{"compound": "Bi2AsTe", "space_group": "R-3m", "system": "neutral He interstitial, 32-atom cell", "method": "r²SCAN", "average DOS within approximately ±0.4 eV of the Fermi level [states/eV per atom]": 0.509}